Calculated properties

At the r2SCAN with spin–orbit coupling level, mobile holes (h⁺) in fergusonite samarium orthoniobate shows a thermoelectric power at 600 K and a carrier density of 1e+18 cm⁻³ of 752 μV K⁻¹, a thermoelectric power at 600 K and a carrier density of 1e+19 cm⁻³ of 554 μV K⁻¹, a thermoelectric power at 600 K and a carrier density of 1e+20 cm⁻³ of 358 μV K⁻¹ and a thermoelectric power at 600 K and a carrier density of 1e+21 cm⁻³ of 178 μV K⁻¹.

According to HSE06 with spin–orbit coupling, mobile holes (h⁺) in ordered Cd$_{0.5}$Zn$_{0.5}$O (space group Pmn2$_1$, #31) has a thermoelectric power at 600 K and a carrier density of 1e+18 cm⁻³ of 756 μV K⁻¹, a thermoelectric power at 600 K and a carrier density of 1e+19 cm⁻³ of 557 μV K⁻¹, a thermoelectric power at 600 K and a carrier density of 1e+20 cm⁻³ of 361 μV K⁻¹ and a thermoelectric power at 600 K and a carrier density of 1e+21 cm⁻³ of 174 μV K⁻¹.

According to HSE06 with spin–orbit coupling, mobile holes (h⁺) in InSbSe$_4$ (space group P2/m, #10) has a thermoelectric power at 600 K and a carrier density of 1e+18 cm⁻³ of -20 μV K⁻¹, a thermoelectric power at 600 K and a carrier density of 1e+19 cm⁻³ of 31 μV K⁻¹, a thermoelectric power at 600 K and a carrier density of 1e+20 cm⁻³ of 200 μV K⁻¹ and a thermoelectric power at 600 K and a carrier density of 1e+21 cm⁻³ of 104 μV K⁻¹.

At the HSE06 hybrid DFT level, conduction electrons in hexagonal B$_2$Ir$_3$Tb (space group #191) shows a thermoelectric power at 600 K and a carrier density of 1e+18 cm⁻³ of -10 μV K⁻¹, a thermoelectric power at 600 K and a carrier density of 1e+19 cm⁻³ of -10 μV K⁻¹, a thermoelectric power at 600 K and a carrier density of 1e+20 cm⁻³ of -10 μV K⁻¹ and a thermoelectric power at 600 K and a carrier density of 1e+21 cm⁻³ of -10 μV K⁻¹.

According to r2SCAN with spin–orbit coupling, mobile holes (h⁺) in Sr$_6$HfO$_8$ (space group Fm$\bar{3}$m, #225) has a thermoelectric power at 600 K and a carrier density of 1e+18 cm⁻³ of 848 μV K⁻¹, a thermoelectric power at 600 K and a carrier density of 1e+19 cm⁻³ of 649 μV K⁻¹, a thermoelectric power at 600 K and a carrier density of 1e+20 cm⁻³ of 451 μV K⁻¹ and a thermoelectric power at 600 K and a carrier density of 1e+21 cm⁻³ of 252 μV K⁻¹.

According to r2SCAN with spin–orbit coupling, electron carriers in HgCd$_2$Te$_3$ (space group Cc, #9) (remark: The undoped crystal's own electrons and holes change the coefficient by 10 μV/K or more up to 10¹⁸ per cm³ at 900 K, and the second set's often at heavier doping and lower temperature too. Those values hang on the gap, and on giving electrons and holes the same relaxation time. r2SCAN usually makes a gap too narrow. HSE06 gives these bands a gap of 0.72 eV) has a thermoelectric power at 600 K and a carrier density of 1e+18 cm⁻³ of -216 μV K⁻¹ and a thermoelectric power at 600 K and a carrier density of 1e+19 cm⁻³ of -88 μV K⁻¹.

According to HSE06 with spin–orbit coupling, electrons in Bi2Sn3Se6 (space group R-3m) has a thermoelectric power at 600 K and a carrier density of 1e+18 cm⁻³ of 115 μV K⁻¹, a thermoelectric power at 600 K and a carrier density of 1e+19 cm⁻³ of 66 μV K⁻¹ and a thermoelectric power at 600 K and a carrier density of 1e+20 cm⁻³ of -103 μV K⁻¹.

According to r2SCAN with spin–orbit coupling, mobile holes (h⁺) in KLiTe (space group P4/nmm, #129) has a thermoelectric power at 600 K and a carrier density of 1e+18 cm⁻³ of 629 μV K⁻¹, a thermoelectric power at 600 K and a carrier density of 1e+19 cm⁻³ of 431 μV K⁻¹, a thermoelectric power at 600 K and a carrier density of 1e+20 cm⁻³ of 239 μV K⁻¹ and a thermoelectric power at 600 K and a carrier density of 1e+21 cm⁻³ of 100 μV K⁻¹.